DFT results

r²SCAN+rVV10 gives single Y atom on freestanding pristine monolayer PtS2 in the 1T phase (remark: not checked against measurements) a barrier to pass through the sheet from its deepest site of 2.98 eV.

RPBE on r²SCAN+rVV10 geometries predicts that one W atom on an ideal, vacancy-free InSe ML membrane (freestanding) (remark: not checked against measurements) has a barrier to pass through the sheet from its deepest site of 2.43 eV.

RPBE on r²SCAN+rVV10 geometries predicts that single Mo atom on suspended pristine single-layer 1H-WSe2, 2% biaxial tension applied (remark: not checked against measurements; the top is a crossing of two electronic states; assumes that the spin changes freely) has a barrier to pass through the sheet from its deepest site of 1.76 eV.

RPBE on r²SCAN+rVV10 geometries predicts that single Ti atom on freestanding pristine monolayer 1H-MoTe2 (remark: not checked against measurements; assumes that the spin changes freely) has a barrier to pass through the sheet from its deepest site of 3.10 eV.

r²SCAN+rVV10 on rev-vdW-DF2 geometries predicts that 1H-NbS2 monolayer, free-standing, with one top-side S point vacancy and one Ru atom (remark: not checked against measurements; noisy, as this method makes the sheet falsely magnetic) has a barrier to pass through the sheet from its deepest site of 2.08 eV.

HSE06+rVV10 on r²SCAN+rVV10 geometries predicts that one Sn atom on free-standing monolayer 1T-SnS2 with two S vacancies, one in each face and as close as they can be (remark: not checked against measurements) has a barrier to pass through the sheet from its deepest site of 2.09 eV.

RPBE on r²SCAN+rVV10 geometries gives one Cu atom on an ideal, vacancy-free GaSe ML membrane (freestanding) (remark: not checked against measurements) a barrier to pass through the sheet from its deepest site of 0.84 eV.

rev-vdW-DF2 on r²SCAN+rVV10 geometries gives Sc adatom on a free-standing GaS monolayer containing a single top-layer S vacancy (remark: not checked against measurements; leaving the opening costs more) a barrier to pass through the sheet from its deepest site of 2.16 eV.

RPBE on r²SCAN+rVV10 geometries predicts that one antimony atom on free-standing monolayer 1H-MoS2 with one molybdenum vacancy (remark: not checked against measurements; assumes that the spin changes freely; leaving the opening costs more) has a barrier to pass through the sheet from its deepest site of 2.36 eV.

RPBE on r²SCAN+rVV10 geometries gives single Nb atom on freestanding pristine monolayer TiS2 in the 1T phase (remark: not checked against measurements; a lower state that displaces an atom of the sheet isn't counted) a barrier to pass through the sheet from its deepest site of 1.68 eV.

HSE06+rVV10 on r²SCAN+rVV10 geometries gives single Ru atom on suspended pristine single-layer 1H-WSe2, 6% biaxial tension applied (remark: not checked against measurements) a barrier to pass through the sheet from its deepest site of 1.16 eV.

HSE06+rVV10 on r²SCAN+rVV10 geometries gives single Ti atom on freestanding pristine monolayer 1H-MoSe2 (remark: not checked against measurements; assumes that the spin changes freely; a lower state that displaces an atom of the sheet isn't counted) a barrier to pass through the sheet from its deepest site of 1.71 eV.

rev-vdW-DF2 on r²SCAN+rVV10 geometries gives single Mg atom on freestanding 1T-SnS2 monolayer with one S vacancy in the top S layer (remark: not checked against measurements; a lower state that displaces an atom of the sheet isn't counted) a barrier to pass through the sheet from its deepest site of 2.10 eV.

HSE06+rVV10 on r²SCAN+rVV10 geometries gives one Ta atom on free-standing pristine monolayer GaS (remark: not checked against measurements; a lower state that displaces an atom of the sheet isn't counted) a barrier to pass through the sheet from its deepest site of 1.41 eV.

r²SCAN+rVV10 predicts that single Ru atom on freestanding 1T-SnS2 monolayer with one S vacancy in the top S layer (remark: not checked against measurements) has a barrier to pass through the sheet from its deepest site of 3.03 eV.

RPBE on r²SCAN+rVV10 geometries predicts that single Ta atom on freestanding pristine monolayer 1H-MoS2 (remark: not checked against measurements; a lower state that displaces an atom of the sheet isn't counted) has a barrier to pass through the sheet from its deepest site of 2.23 eV.